Simulation summary

compound; symmetry; theory; remark; ΔE_mix vs. Fm-3m LaSb and Fm-3m LaBi [meV/atom]
La4BiSb3; Pm-3m; SCAN; doubtful: it includes the strain energy of another functional's geometry; 1.878